Calculated properties

the reaction CHCCHC* → CCHC* + CH* on Rh(111) / r2SCAN+rVV10//rev-vdW-DF2 (remark: the same calculation in rev-vdW-DF2 missed its lab check; a much lower path may exist; the slab's lower magnetic state isn't used) / transition-state energy relative to the adsorbed reactant 1.33 eV
splitting of chemisorbed SiH₃F into adsorbed SiH₂F and a hydrogen adatom on Si-terminated CoSi₂(111) / rev-vdW-DF2 (remark: this method missed its lab check) / transition-state energy relative to the adsorbed reactant 0.45 eV / ETS − E(gas-phase reactant) 0.19 eV
the reaction CH2C(C)C(C)CHCHC* → CH2C(C)CCHCHC* + C* on Ru(0001) / optB88-vdW//rev-vdW-DF2 (remark: the same calculation in rev-vdW-DF2 missed its lab check) / transition-state energy relative to the adsorbed reactant 1.35 eV
splitting of chemisorbed SiHN(CH₃)₂ into adsorbed SiN(CH₃)₂ and a hydrogen adatom on Si-terminated Mo₅Si₃(110) / rev-vdW-DF2 (remark: this method missed its lab check) / transition-state energy relative to the adsorbed reactant 0.49 eV
CH₂CH(ads) → C₂H₂(ads) + H(ads) on hexagonal MoSi₂(10-11) (Si termination) / optB88-vdW//rev-vdW-DF2 (remark: the same calculation in rev-vdW-DF2 missed its lab check; the saddle has no imaginary mode on a rigid slab; the barrier may be too low, as DFT didn't follow the whole path) / transition-state energy relative to the adsorbed reactant 0.84 eV
the reaction SiCl2F2* → SiCl2F* + F* on Si/Ti-terminated C54-TiSi2(131) (axes a < b < c) / RPBE//rev-vdW-DF2 (remark: DFT didn't follow the whole path) / transition-state energy relative to the adsorbed reactant 0.44 eV / ETS − E(gas-phase reactant) 0.46 eV
SiI₂CH₂CHCH₂(ads) → SiICH₂CHCH₂(ads) + I(ads) on Si-terminated IrSi(011) (axes b < a < c) / r2SCAN+rVV10//rev-vdW-DF2 (remark: the same calculation in rev-vdW-DF2 missed its lab check; the saddle has no imaginary mode on a rigid slab) / transition-state energy relative to the adsorbed reactant 0.09 eV
dissociation of adsorbed CH₃N into adsorbed CH₃ and N on the Al/Rh-terminated RhAl(110) surface / optB88-vdW//rev-vdW-DF2 (remark: the same calculation in rev-vdW-DF2 missed its lab check) / transition-state energy relative to the adsorbed reactant 1.97 eV
the reaction AlF2I* → AlFI* + F* on Al/Ir-terminated IrAl(110) / rev-vdW-DF2 (remark: this method missed its lab check; a pose with a barely broken bond is lower) / transition-state energy relative to the adsorbed reactant 1.12 eV
reaction Ti(Cp)* → Ti* + (Cp)* on Al-terminated Al3Ti(110) / r2SCAN+rVV10//rev-vdW-DF2 (remark: the same calculation in rev-vdW-DF2 missed its lab check) / transition-state energy relative to the adsorbed reactant 2.59 eV
the reaction W(CO)6* → W(CO)5* + CO* on W(110) / r2SCAN+rVV10//rev-vdW-DF2 (remark: the same calculation in rev-vdW-DF2 missed its lab check; the path may rise further; only an estimate, as no saddle converged) / transition-state energy relative to the adsorbed reactant 0.30 eV / ETS − E(gas-phase reactant) -0.25 eV
splitting of chemisorbed SiH₂I into adsorbed SiHI and a hydrogen adatom on Si-terminated NiSi₂(111) / RPBE//rev-vdW-DF2 / transition-state energy relative to the adsorbed reactant 0.72 eV
the reaction H2O* → OH* + H* on Ir(211) / RPBE//rev-vdW-DF2 / transition-state energy relative to the adsorbed reactant 0.64 eV / ETS − E(gas-phase reactant) 0.36 eV
reaction MoH* → Mo* + H* on Mo/N-terminated β-Mo2N(001) / RPBE//rev-vdW-DF2 / transition-state energy relative to the adsorbed reactant 0.41 eV
dissociation of adsorbed CH₃CH(CH₃)NCH₂ into adsorbed CH₃CH(CH₃)NCH and H on the Al/Co-terminated CoAl(110) surface / r2SCAN+rVV10//rev-vdW-DF2 (remark: the same calculation in rev-vdW-DF2 missed its lab check; the slab's lower magnetic state isn't used) / transition-state energy relative to the adsorbed reactant 0.04 eV / ETS − E(gas-phase reactant) -2.42 eV
splitting of chemisorbed CH₃CH₂C into adsorbed CH₃CHC and a hydrogen adatom on Al-terminated Al₃Ta(110) / optB88-vdW//rev-vdW-DF2 (remark: the same calculation in rev-vdW-DF2 missed its lab check) / transition-state energy relative to the adsorbed reactant 1.12 eV
reaction Al(C2H5)(acac)* → Al(acac)* + C2H5* on Al/Sc-terminated Al3Sc(111), acac: acetylacetonate / r2SCAN+rVV10//rev-vdW-DF2 (remark: the same calculation in rev-vdW-DF2 missed its lab check) / transition-state energy relative to the adsorbed reactant 0.99 eV
dissociation of adsorbed CHC(C)NH₂ into adsorbed CC(C)NH₂ and H on Co(0001) / RPBE//rev-vdW-DF2 / transition-state energy relative to the adsorbed reactant 0.74 eV
surface reaction cyclo[CH(O)CH₂CH₂CHCHCH](ads) → cyclo[CH(O)CH₂CHCHCHCH](ads) + H(ads) on Mo(110) / r2SCAN+rVV10//rev-vdW-DF2 (remark: the same calculation in rev-vdW-DF2 missed its lab check) / transition-state energy relative to the adsorbed reactant 0.24 eV
reaction acac* → CH3C(CH)O* + CH3CO* on Al-terminated RuAl(100), acac: acetylacetonate / RPBE//rev-vdW-DF2 / transition-state energy relative to the adsorbed reactant 0.36 eV
CNH(ads) → NH(ads) + C(ads) on Si-terminated TaSi₂(10-12) / RPBE//rev-vdW-DF2 (remark: the barrier may be far too high, as the path may not begin at the reactant's lowest pose) / transition-state energy relative to the adsorbed reactant 1.20 eV
breakup of surface-bound CHC into adsorbed CH and a C adatom on the aluminum-terminated (110) face of gamma-phase TiAl / RPBE//rev-vdW-DF2 / transition-state energy relative to the adsorbed reactant 0.95 eV
WO₂F₂(a) → WO₂F(a) + F(a) on the Si-terminated (112) face of the tetragonal polymorph of WSi₂ / rev-vdW-DF2 (remark: this method missed its lab check; the barrier may be too low, as DFT didn't follow the whole path) / transition-state energy relative to the adsorbed reactant 0.38 eV / ETS − E(gas-phase reactant) -2.62 eV
splitting of chemisorbed NbF₂ into adsorbed NbF and a fluorine adatom on Si-terminated NbSi₂(10-12) / r2SCAN+rVV10//rev-vdW-DF2 (remark: the same calculation in rev-vdW-DF2 missed its lab check; the surface itself rearranges; the saddle has no imaginary mode on a rigid slab) / transition-state energy relative to the adsorbed reactant 0.69 eV
elementary step cyclo[CCH₂CHCHCHCHCH₂CH]* ⟶ cyclo[CCH₂CHCHCHCHCHCH]* + H* on the Al-terminated (001) facet of θ-phase CuAl₂ / RPBE//rev-vdW-DF2 / transition-state energy relative to the adsorbed reactant 1.37 eV
SiHI₃_ad → SiI₃_ad + H_ad on δ-Ni₂Si (100) (Ni-terminated, axes b < a < c) / rev-vdW-DF2 (remark: this method missed its lab check; it probably has a faster way to split) / transition-state energy relative to the adsorbed reactant 0.02 eV / ETS − E(gas-phase reactant) -2.41 eV
splitting of adsorbed Ta(CH₃)₃Cl₂ into adsorbed Ta(CH₂)(CH₃)₂Cl₂ and one hydrogen adatom on the nitrogen-terminated (10-11) plane of epsilon-phase TaN / r2SCAN+rVV10//rev-vdW-DF2 (remark: the same calculation in rev-vdW-DF2 missed its lab check; it probably has a faster way to split) / transition-state energy relative to the adsorbed reactant 0.41 eV / ETS − E(gas-phase reactant) -3.39 eV
dissociation of adsorbed Ti(NH₂)I₃ into adsorbed Ti(NH)I₃ and H on the N/Ti-terminated TiN(100) surface / r2SCAN+rVV10//rev-vdW-DF2 (remark: the same calculation in rev-vdW-DF2 missed its lab check) / transition-state energy relative to the adsorbed reactant 1.32 eV
reaction Al(C2H5)3* → Al(C2H5)2* + C2H5* on Al/Ni-terminated NiAl(110) precovered with 3.2 C2H5 per nm², slab area 0.94 × 10⁻¹⁴ cm² per cell / r2SCAN+rVV10//rev-vdW-DF2 (remark: the same calculation in rev-vdW-DF2 missed its lab check on clean surfaces' barriers; the saddle has no imaginary mode on a rigid slab) / transition-state energy relative to the adsorbed reactant 0.23 eV / ETS − E(gas-phase reactant) -1.14 eV / difference in gas-referenced transition-state energy between the covered and clean surfaces (covered − clean) 0.04 eV